First-principles data

HSE gives Cu2CaSnSe3S (space group Cm, no. 8) a ΔH_f of -0.80 eV atom⁻¹.
r²SCAN predicts that RbCrTeS (space group Cm, no. 8) has a ΔH_f of -0.95 eV atom⁻¹.
LDA predicts that Na2RhO2F (space group P-3m1, no. 164) (remark: doubtful: it includes the strain energy of another functional's geometry) has a ΔH_f of -1.94 eV atom⁻¹.
r²SCAN predicts that Sn7C (space group Cm, no. 8) has a ΔH_f of 0.44 eV atom⁻¹.
r²SCAN gives LaPd3Si (space group P4mm, no. 99) a ΔH_f of -0.92 eV atom⁻¹.
HSE gives ScYN2 (space group P4mm) a ΔH_f of -1.89 eV atom⁻¹.
RPA@r2SCAN gives α-NaFeO2-type SrHfN2 (space group R-3m) (remark: doubtful: it includes the strain energy of another functional's geometry) a ΔH_f of -1.51 eV atom⁻¹.
LDA predicts that ZrIr2Ga (space group P4/mmm) has a ΔH_f of -0.72 eV atom⁻¹.
vdW-DF-cx gives CsMgTlF4 (space group I4mm, no. 107) a ΔH_f of -3.03 eV atom⁻¹.
LDA gives ZnYPd2 (space group P4/mmm) a ΔH_f of -0.69 eV atom⁻¹.
GGA-PBEsol gives BaMgS2 (space group Cmcm, no. 63) a ΔH_f of -1.79 eV atom⁻¹.
r²SCAN predicts that SrCaSnO4 (space group Pmc21, no. 26) has a ΔH_f of -2.66 eV atom⁻¹.